Computed values

According to r2SCAN+rVV10, amorphous Ta80Hf13Si7 oxide (remark: a learned potential made the glass) has a mass density of 7.43 g/cm^3.
At the DFT-r2SCAN level, Si20S80 glass (at.%) (remark: a learned potential made the glass) shows a low-frequency dielectric constant of 4.679.